With r2SCAN, we obtain for Lu-doped wurtzite Ga$_{0.75}$Sc$_{0.25}$N with Lu on 16.7% of cation sites (stress-free, one quasi-random Ga28Sc12Lu8N48 cell) (remark: not checked against measurements) a stiffened longitudinal acoustic velocity along c of 6.05 km/s.
Calculations on solid CH3NOSi (SMILES O=C=N[SiH3]) (molecular crystal, space group Pnma, 4 formula units per primitive cell) with rev-vdW-DF2 (remark: this method missed its lab check on differences between like compounds) yield a ZPE correction to the sublimation energy of -4.7 kJ mol⁻¹.
Calculations on Ru diffusing by the vacancy mechanism in tantalum nitride (space group P$\bar{6}$m2, no. 187) (on Ta's site, paired with a vacancy of Ta) with PBEsol on r2SCAN geometries (remark: not checked against measurements; activation energies built on it missed their lab check) yield a migration barrier within the (001) plane of 3.86 eV, an upper bound on the 3D migration barrier of 4.75 eV and an energy of the highest solute–vacancy exchange transition state above the lowest-energy solute–vacancy pair of 3.46 eV.
Calculations on Al on Hf's site next to interstitial H in HfZrO4 (space group Pc) (an ordered alloy, in its lowest form at each charge) with r2SCAN (remark: not checked against measurements) yield a lowest principal value of the force dipole tensor at defect charge q = 0 (positive when it dilates the crystal) of -8.1 eV, an intermediate eigenvalue of the elastic dipole tensor in charge state 0 (positive for lattice expansion) of -3.2 eV and an elastic dipole tensor, max. principal value (q = 0, > 0 for expansion) of 7.4 eV.
With r2SCAN on r2SCAN+rVV10 geometries, we obtain for a surface Si atom (bonded to 3 Si, and to O of the adsorbate; 0.2 Å below the adsorbate-free surface's top heavy atom) beside reacted SiMe3(OMe) (split into C3H9OSi (on Si) and CH3 (on Si)) on clean Si(100)-p(2×2) with buckled dimers (coverage 0.85 per nm²) (remark: other products may be lower) a ground-state QTAIM charge of Si of 0.94 e and a Bader charge of Si with the core hole (hole charge included) of -0.17 e.
With DD-PBE0 on HSE06 geometries, we obtain for Al on the Ga site adjacent to a N self-interstitial in wurtzite gallium nitride (charge 0, spin 1/2, about C1 symmetry, nucleus: Ga with 4 N at 1.86 to 1.93 Å, 1.86 Å from the atom with the most spin) (remark: the isotropic part lacks core polarization) a gallium-69 contact hyperfine constant of -73.9 MHz and a dipolar hyperfine coupling T(⁶⁹Ga) (A∥ = A$_{iso}$ + 2T) of 2.38 MHz.
With RPBE//rev-vdW-DF2, we obtain for the CH$_3$C/C54-TiSi$_2$(131) adlayer (Si/Ti-terminated substrate, axes a < b < c) (1.11 nm² cell) (remark: not checked against measurements) a mean reaction energy per adsorbate for forming the adlayer from CH$_4$(g) and H$_2$(g), at 8.1 nm⁻² of 2.47 eV, a mean reaction energy per adsorbate for forming the adlayer from CH$_4$(g) and H$_2$(g), at 9.0 nm⁻² of 2.72 eV and a mean reaction energy per adsorbate for forming the adlayer from CH$_4$(g) and H$_2$(g), at 10.0 nm⁻² of 2.96 eV.
Calculations on the reaction Al(Me-amd)* → Al* + Me-amd* on Al/Ni-terminated NiAl(110) (Me-amd: N,N'-dimethylacetamidinate) with rev-vdW-DF2 (remark: this method missed its lab check; the saddle has no imaginary mode on a rigid slab; DFT didn't follow the whole path) yield an activation barrier relative to the adsorbed reactant of 1.22 eV.
Calculations on the reaction Si-O + H2S → Si-SH + H-O of one molecule with one Si-O bond in OSG network (SiCOH) of composition Si$_{27}$C$_{18}$O$_{45}$H$_{54}$ with 1.5 silicon atoms per CH3 group (at one 1.63 Å bond picked for a low transition state, with the attacked Si bonded to 3 O and 1 C, and the leaving O to 2 Si at an angle of 140° to the bond) with PBE0-D3(BJ) on r2SCAN+rVV10 geometries (remark: not checked against measurements; the glass is a bond-switching model) yield an energy of the unreacted molecule adjacent to the bond vs. the isolated molecule and guest-free glass of -0.42 eV.
Calculations on wurtzite AlN with Sr on 12.5% of the cation sites and Ge on 12.5% of the cation sites (stress-free, one quasi-random Al36Sr6Ge6N48 cell, single domain) with LDA (remark: not checked against measurements) yield a stiffness coefficient C11 of 297 GPa, a stiffness coefficient C12 of 130 GPa, a stiffness coefficient C13 of 103 GPa, a stiffness coefficient C33 of 305 GPa and a stiffness coefficient C44 of 84 GPa.
With HSE06 ΔSCF on r2SCAN geometries, we obtain for In on the Hf site adjacent to an O vacancy defect in m-hafnia (charge -1, on the O site with 3 Hf at 2.04 to 2.14 Å, atom: In with 4 O at 2.18 to 2.45 Å, part of the defect) (remark: such values missed their lab check, which had only other elements) an In 3d core-level shift with respect to In_Hf in the -1 charge state of -0.23 eV.
With HISS, we obtain for Mg on Ga's site with added H near the interface of amorphous Al2O3 on amorphous InGa3Zn2O8 (2.3 Å into the amorphous InGa3Zn2O8 from interface 1) (remark: one site in one model; not checked against measurements) a reaction energy of passivation with H$_2$ as the atomic reservoir, E$_F$ at midgap of amorphous InGa$_3$Zn$_2$O$_8$ (negative if exothermic) of -2.48 eV.